Computed values

HSE06 gives the lithium–silicon complex (Liᵢ–Si_{Ge}) in Ge (at the measured lattice, charge +1, C2v symmetry, local vibrational mode: the 2nd highest of 6) a vibrational wavenumber in the harmonic approximation using a cell with 64 sites and a single k point of 401 cm-1. r²SCAN+rVV10//rev-vdW-DF2 gives the reaction Hf(NH2)Cp2Cl* → Hf(NH2)Cp2* + Cl* on Hf/N-terminated HfN(100) (remark: this method puts whole depositions too far uphill) a ΔEr (each adsorbed species calculated separately) of -0.02 eV. a mean-field microkinetic model on rev-vdW-DF2 (worse than guessing on published processes) gives the thermal ALD process for Mo₅Si₃ with MoF₅ as the first precursor and SiH₄ as the second reactant on Si-terminated Mo₅Si₃(110) (doses: 10 Pa for 2 s then 100 Pa for 10 s, with 5 s purges) (remark: this model missed its lab check; growth from the precursor alone may be false; some by-products' volatility is assumed; saturation is unsure, as dense layers rebuild the surface; self-limited growth, off the film's composition) a net areal density of Mo atoms added per cycle at 200 °C of 0.23 atoms/nm² and a net areal density of Si atoms added per cycle at 200 °C of 0.47 atoms/nm². PBEsol on HSE06 geometries predicts that Si on Y's site next to Zr on Y's site in cubic Y2O3 (space group Ia-3) (charge +1, spin 1/2, on the Y site with 6 O at a mean 2.28 Å and the Y site with 6 O at a mean 2.28 Å, about C1 symmetry, nucleus: O with 1 Zr at 2.14 Å and 3 Y at 2.29 to 2.36 Å, 2.14 Å from the atom with the most spin) (remark: this charge is never the stable one) has an isotropic ¹⁷O hyperfine constant A_iso of -10.8 MHz, an A_dip(¹⁷O) (A∥ = A_iso + 2A_dip) of -2.44 MHz, a nuclear quadrupole coupling constant of ¹⁷O of -1.13 MHz and a N↑ − N↓ in the atom's Voronoi cell of 0.023 electrons.